DFT results

compound, symmetry, system, theory, remark, result, expt.
orthorhombic intermetallic Ba₂Au₂In, "Immm, no. 71", -, r2SCAN, doubtful: two programs disagree under PBEsol, lattice constant c 9.765 Å, -
rhombohedral aluminum gallium tin iodide (AlGaSnI₆), "R3, no. 146", +0.5% strain applied along the [11̄00] axis, PET-OMat-S+D3(BJ) (machine-learned potential), -, lowest optical phonon at the zone centre (negative if imaginary) 23.29 cm⁻¹, -
Mg2AgAlSe4, I-42m, -, TPSS, -, volume 26 Å³ per atom, -
rhombohedral antimony trisulfide, "R3̄m, no. 166", -, AFQMC, -, cohesive energy 3.173 eV/atom, Sb2S3 (Pnma): cohesive energy 3.12 eV per atom (heats of formation)
monoclinic hafnium tantalum platinum sulfide (HfTa₂Pt₂S₁₀), "C2/m, no. 12", under biaxial strain of +0.75% in the (100) plane, HSE06+D3(BJ), -, "density of states within about 0.4 eV of the Fermi level 0.231 states/eV per atom; energy relative to the unstrained cell 1.109 meV/atom; mean in-plane stress, positive in tension 1.206 GPa", -
tetragonal VGeAs, "I4mm, no. 107", -, HSEsol, -, calculated band gap 0.0 eV, -
monoclinic magnesium tungsten selenide (MgWSe₄), "C2/c, no. 15", -, rVV10, -, lowest optical phonon at the zone centre (negative if imaginary) -45.67 cm⁻¹, -
orthorhombic zinc mercury sulfide (ZnHgS₂), "Pmn2₁, no. 31", under biaxial strain of +1.5% in the (001) plane, HSE06, -, calculated band gap 1.5 eV, -
tetragonal intermetallic NiCu₂Al, "P4/mmm, no. 123", -, PBEsol, -, lowest optical phonon at the zone centre (negative if imaginary) 177.1 cm⁻¹; resistivity from phonons at 300 K (in the basal plane) 6.111 μΩ cm; resistivity from phonons at 300 K (along c) 9.056 μΩ cm; electron-phonon coupling constant λ 0.223; electrons' mean free path at 300 K 12.90 nm, -
rhombohedral vanadium ditelluride, "R3m, no. 160", -, r2SCAN, -, magnetic moment 0.3 μB per atom, -
cubic intermetallic ZrCdZn₂, "F4̄3m, no. 216", -, PET-OMAD-S (machine-learned potential), -, formation energy -0.1 eV per atom, -
trigonal molybdenum tin platinum sulfide (Mo₂Sn₂PtS₁₀), "P3̄m1, no. 164", -, r2SCAN+rVV10, -, density 5.197 g/cm³; mean distance to the nearest neighbour 2.470 Å; lattice constant a 3.490 Å; lattice constant c 28.63 Å; mean distance from the Mo site to its 6 nearest neighbours 2.462 Å, -
tetragonal barium hafnium zirconium oxide (Ba₄Hf₃ZrO₁₂), "P4/mmm, no. 123", -, AM05, -, calculated band gap 3.3 eV, -
Mg4Au4Cd3Ga, P-43m, -, MACE-MPA-0 (machine-learned potential), -, volume 23 Å³ per atom, -
orthorhombic HgZn₂SeTe₂, "Imm2, no. 44", -, HSE06, -, calculated band gap 1.3 eV, -
cubic selenium hexafluoride, "Im3̄m, no. 229", under 8 GPa pressure, r2SCAN+D3(BJ), -, lowest optical phonon at the zone centre (negative if imaginary) -114.4 cm⁻¹, -
hexagonal hafnium nickel germanide (Hf₆NiGe₂), "P6̄2m, no. 189", +1% strain applied along the [0001] axis, r2SCAN, without LO-TO splitting, highest zone-center phonon 223 cm⁻¹, -
tetragonal Al₂BP₂As, "I4̄m2, no. 119", -, r2SCAN+D3(BJ), doubtful: it includes the strain energy of another functional's geometry, formation energy -0.3 eV per atom, -
monoclinic Mg₂Sn₂P₃As, "C2, no. 5", -, mBJ, -, electron effective mass 0.20 electron masses, -
B2 MnPd, -, under biaxial strain of -1% in the (110) plane, LDA, not the ground state; doubtful, mean Fermi velocity 4.265 10⁵ m/s, -
monoclinic Zr₂STe₃, "Cm, no. 8", -, r2SCAN+D3(BJ), -, volume 29 Å³ per atom, -
stannite Cu₂HgSnS₄, -, "-2.4% [100] uniaxial strain, lateral dimensions fixed", PBEsol, without LO-TO splitting, highest zone-center phonon 349 cm⁻¹, -
MoPt2-type WPt₂, -, under 8 GPa pressure, PBEsol, without LO-TO splitting, highest zone-center phonon 199 cm⁻¹, -
rhombohedral palladium lead fluoride (PdPbF₆), "R3̄, no. 148", under biaxial strain of -1% in the (0001) plane, PBEsol, -, lowest optical phonon at the zone centre (negative if imaginary) 89.74 cm⁻¹; mean electronic relative permittivity 3.935; long-wavelength refractive index (mean over directions) 1.984, -